Calculated properties

[HSEsol] MgTe (P63mc, No. 186): calculated lowest direct band-gap energy E_dir = 3.148 eV [observed: MgTe (zincblende, F-43m): band gap = 3.4 eV (direct, low temperature)]
[HSE06] TiGeSiO6 (P2, No. 3), (001)-plane biaxial strain: -3%: calculated lowest direct band-gap energy E_dir = 6.175 eV
[PBE] Na3Cl2Br (P-6m2, No. 187): calculated lowest direct band-gap energy E_dir = 3.897 eV
[LAK] NbLuO4 (P-4m2, No. 115), under 10 GPa: calculated lowest direct band-gap energy E_dir = 2.774 eV
[PBE] cubic WMgSr2O6: calculated lowest direct band-gap energy E_dir = 2.957 eV [observed: WMgSr2O6 (I4/m): optical gap = 3.6 eV (onset of absorption, approximate)]
[HSE06] TiS2, 2D sheet: calculated lowest direct band-gap energy E_dir = 1.045 eV
[HSE06@PBE] CdPSe3, 2D sheet: calculated lowest direct band-gap energy E_dir = 2.622 eV
[PBEsol] ZnBeS2 (P3m1, No. 156): calculated lowest direct band-gap energy E_dir = 2.967 eV
[GLLB-SC] ordered ZnSe0.5Te0.5 (P3m1, No. 156), under 4 GPa: calculated lowest direct band-gap energy E_dir = 1.266 eV [observed: ZnSe0.5Te0.5 (alloy, F-43m) at ambient pressure: band gap = 2.12 eV]
[revPBE] MoHfO5 (I4mm, No. 107): calculated lowest direct band-gap energy E_dir = 0.890 eV
[GW (G0W0@PBE)] ordered In0.5Ga0.5P (P3m1, No. 156), (0001)-plane biaxial strain: -4.5%: calculated lowest direct band-gap energy E_dir = 1.306 eV [observed: unstrained In0.5Ga0.5P (alloy, F-43m): band gap = 1.85 eV (direct)]
[LDA] A-type Y2O3: calculated lowest direct band-gap energy E_dir = 4.289 eV [observed: Y2O3 (Ia-3): band gap = 5.6 eV (approximate value)]